Calculated properties

B1 Pd8 Sn2 (No. 71) was studied in DFT (r2SCAN), where its average Pd Bader charge equals -0.24 e, its average Sn Bader charge equals 0.81 e and its average B Bader charge equals 0.29 e.

Ca2 P3 Pd7 Zn1 (No. 119) was studied in DFT (r2SCAN), where its main component V_zz of the EFG tensor at Ca equals 0.83 ×10²¹ V/m², its EFG asymmetry parameter η at the Ca site equals 0.74, its magnitude of the Ca quadrupole coupling constant equals 0.819 MHz, its highest-frequency Ca NQR line equals 0.165 MHz, its main component V_zz of the EFG tensor at Zn equals 0.26 ×10²¹ V/m² and its EFG asymmetry parameter η at the Zn site equals 0.00.